| formula | symmetry | method | result |
|---|---|---|---|
| PtBa2RbO4 | I4/mmm | r²SCAN | mh* (ab plane) 5.8 mₑ; hole effective mass along c 8.1 mₑ |
| HfCuAu | I4mm | r²SCAN | ε1 at 633 nm 9.2; absorptive part ε2 of the complex permittivity for 633 nm light 18 |
| BiMn2PtO8 | Cmmm | r2SCAN+U | Mn–O nearest-neighbor distance 1.91 angstrom; Pt–O nearest-neighbor distance 1.99 angstrom; Bi–O nearest-neighbor distance 2.09 angstrom |
| Zr2Sc | P6/mmm | r²SCAN | Sc 3d PDOS at EF (states/eV/Sc atom) 0.64; Zr 4d PDOS at EF (states/eV/Zr atom) 1.11 |